rev-vdW-DF2 gives P absorbed interstitially just beneath the IrAl(110) surface with Al/Ir termination (2.0 P atoms/nm², lowest-energy site 2.15–4.3 Å below the surface) (remark: this method missed its lab check on pure metals; a whole plane shifted sideways, so it may depend on the slab's size; metastable, as a structure with a displaced host atom lies lower) an absorption energy (P taken from gaseous PH3 minus 3/2 H2, negative if exothermic) of 4.86 eV and an energy relative to P on the surface of 5.97 eV.
HSE predicts that polar orthorhombic (Pca21) HfO₂ with Mg on 9.38% of the cation sites and compensating vacancies on 4.69% of the O sites (cell and ions relaxed to zero stress, single Hf₂₉Mg₃O₆₁ SQS cell) has a mean static permittivity (at fixed strain) of 21.7, a static permittivity along the long axis a (at fixed strain) of 18.3, a static permittivity along b (at fixed strain) of 22.1 and a static permittivity along the polar axis c (at fixed strain) of 24.8.
DD-PBE0 predicts that H_i in a-In-Ga-Zn-O (In:Ga:Zn = 3:1:2) (E_F − E_CBM = 0, Δμ = 0 with respect to ½H₂) (remark: a learned potential made the glass; not checked against measurements) has a standard deviation over samples of the formation energy at the most stable site (charge +1) of 0.13 eV and a standard deviation over samples of the formation energy at the most stable site (charge -1, counting only the hydride at -1) of 0.19 eV.
RPBE//rev-vdW-DF2 gives Ti(CH3NCH2) adsorbed on Si-terminated C54-TiSi2(111) (remark: the same calculation in rev-vdW-DF2 missed its lab check) a formation energy (against Ti(s), CH4(g), NH3(g) and H2(g)) of 1.83 eV.
r2SCAN+rVV10 with HSE06 band edges + a polaron self-interaction correction predicts that Ta replacing Hf in 1T-HfS₂ (remark: spin-orbit coupling matters here, and is left out; less sure for a partly filled d or f shell; a charge may not be stable; this method missed its lab check) has a transition level above valence band (+1/0) of 1.39 eV and a transition level below conduction band (+1/0) of 0.47 eV.
HSE predicts that freestanding 1T-ZrSe₂ monolayer with one Al adatom (remark: such values missed their lab check) has a transition level above valence band (+2/+1) of 0.30 eV, a transition level below conduction band (+2/+1) of 0.91 eV and a transition level relative to the vacuum level (+2/+1) of -5.88 eV.
r²SCAN predicts that an O atom (bonded to 2 Ga and 1 Zn; 3.55 Å from the defect) at an O vacancy (charge 0; the missing O was bonded to 1 In and 2 Ga; nearest metals Ga at 1.6 Å, Ga at 1.6 Å, In at 2.7 Å, Ga at 3.2 Å and Zn at 3.3 Å) in amorphous mixed oxide of indium, gallium and zinc in the atomic proportions 2:1:2 (remark: not checked against measurements; a learned potential made the glass; with the core hole its sign may differ) has an initial-state O 1s binding-energy shift (relative to its element's mean in the defect-free film) of -0.20 eV and an initial-state O 1s binding-energy shift (relative to the same atom without the defect) of 0.15 eV.
rev-vdW-DF2//r2SCAN+rVV10 predicts that the reaction HfCl4 → HfCl3* + Cl* (dissociative adsorption) on bare rutile TiO2(110) (1.15 nm² cell) (remark: not checked against measurements; sensitive to the slab's thickness) has an adsorption energy before reaction (negative if bound) of -1.80 eV, a reaction energy (from the separated reactants to the product) of -1.56 eV and a reaction energy (from the separated reactants to the product, at the best site found) of -2.68 eV.
r2SCAN + transition-state theory with r2SCAN vibrations predicts that a surface Si vacancy on Ru/Si-terminated RuSi(211) (CsCl structure) (ideal, unreconstructed surface) (remark: this method missed its lab check on pure metals' adatoms; this ideal face wouldn't be stable in equilibrium) has a log10 of the defect's own diffusion coefficient in cm²/s at 300 °C (across [01-1]) of -19.9, a log10 of the surface mass-transport diffusivity δD in cm³/s at 100 °C (across [01-1], stoichiometric crystal) of -65.7, a log10 of the surface mass-transport diffusivity δD in cm³/s at 300 °C (across [01-1], stoichiometric crystal) of -46.0 and a log10 of the surface mass-transport diffusivity δD in cm³/s at 400 °C (across [01-1], stoichiometric crystal) of -40.6.
r²SCAN predicts that an unsupported Ø 0.78 nm nanowire with [110] axial orientation, made of cubic ScAl₃ (Pm3̄m, no. 221) (16 atoms per unit cell, composition Al₁₂Sc₄) (remark: magnetic here, unlike the bulk, perhaps spuriously) has a mean change in bond length on relaxing from the ideal cut of -0.8 % and a largest distance between nuclei across the wire of 6.3 Å.
a collision-limit estimate on r2SCAN-D4//PBE0-D3(BJ) gives the gas-phase reaction Ni(vtms)(CO)3 → Ni(CO)3 + SiMe3(vinyl) (vtms: vinyltrimethylsilane) (remark: not checked against measurements) a log10 of an upper bound on the high-pressure rate constant in s⁻¹ (200 °C) of 8.7, a log10 of an upper bound on the high-pressure rate constant in s⁻¹ (300 °C) of 10.5 and a log10 of an upper bound on the high-pressure rate constant in s⁻¹ (400 °C) of 11.8.
r2SCAN+rVV10 gives perovskite LaAlO3 ((110) film at -2% biaxial strain, space group Imma) (remark: not checked against measurements) a share of O in the valence band edge of 0.95, a share of La in the conduction band edge of 0.87 and a share of O in the conduction band edge of 0.13.